Co₂KSe₃ in No. 63 by r²SCANh (remark: the magnetic order is undecided) => largest site-resolved magnetic moment 2.32 μB, spontaneous magnetization 0.00 T, energy change from FM to the most stable non-FM ordering -47 meV per magnetic atom
A15-type V₃Ge by DFT (r2SCAN) (remark: the magnetic order is undecided) => largest site-resolved magnetic moment 0.12 μB, spontaneous magnetization 0.11 T, absolute spin polarisation at the Fermi level 33 %, energy change from FM to the most stable non-FM ordering 1 meV per magnetic atom
antiperovskite PtMn₃N by DFT (r2SCAN) => largest site-resolved magnetic moment 3.39 μB, spontaneous magnetization 0.00 T, absolute spin polarisation at the Fermi level 0.00 %, energy change from FM to the most stable non-FM ordering -109 meV per magnetic atom
MnTmSi in No. 62 by DFT (r2SCAN) (remark: 4f moments left out) => largest site-resolved magnetic moment 3.53 μB, spontaneous magnetization 0.00 T, absolute spin polarisation at the Fermi level 0.00 %, energy change from FM to the most stable non-FM ordering -130 meV per magnetic atom
LaCr2Si2C in P4/mmm by DFT-PBEsol (remark: the magnetic order is undecided) => largest site-resolved magnetic moment 0.23 μB, spontaneous magnetization 0.06 T, absolute spin polarisation at the Fermi level 8 %, energy change from FM to the most stable non-FM ordering 1 meV per magnetic atom
TiV5 in P-1 by DFT (r2SCAN) => largest site-resolved magnetic moment 0.78 μB, spontaneous magnetization 0.00 T, absolute spin polarisation at the Fermi level 0.00 %, energy change from FM to the most stable non-FM ordering -11 meV per magnetic atom
VSnO₂ in No. 12 by DFT (r2SCAN) (remark: the magnetic order is undecided) => largest site-resolved magnetic moment 1.57 μB, spontaneous magnetization 0.42 T, absolute spin polarisation at the Fermi level 34 %, energy change from FM to the most stable non-FM ordering 4 meV per magnetic atom
Mn3(SeO3)4 in P-1 by r²SCAN+U+rVV10 (remark: the magnetic order is undecided) => largest site-resolved magnetic moment 4.17 μB, spontaneous magnetization 0.57 T, energy change from FM to the most stable non-FM ordering 0.0 meV per magnetic atom
VLiSi₂O₆ in No. 15 by r²SCAN+U+rVV10 => largest site-resolved magnetic moment 1.49 μB, spontaneous magnetization 0.00 T, energy change from FM to the most stable non-FM ordering -18 meV per magnetic atom
cubic manganese hexafluorozirconate in No. 225 by DFT (r2SCAN) (remark: the magnetic order is undecided) => largest site-resolved magnetic moment 4.26 μB, spontaneous magnetization 0.42 T, energy change from FM to the most stable non-FM ordering -1 meV per magnetic atom
Ca4MnO5 in I4/m by r²SCAN+U => largest site-resolved magnetic moment 4.33 μB, spontaneous magnetization 0.00 T, energy change from FM to the most stable non-FM ordering -10 meV per magnetic atom
NiLa₄LiO₈ in No. 65 by r²SCAN+U => largest site-resolved magnetic moment 0.89 μB, spontaneous magnetization 0.00 T, energy change from FM to the most stable non-FM ordering -1 meV per magnetic atom